Computed values

When MoCo3Si4 (R3) is calculated with r²SCAN (remark: without LO-TO splitting), the maximum zone-center phonon frequency (no LO-TO splitting) is 455 1/cm.
We ran PET-OMat-S+D3(BJ) (machine-learned potential) on InGaSSe2 (R3m) (remark: without LO-TO splitting) and found that its maximum zone-center phonon frequency (no LO-TO splitting) is 389 1/cm.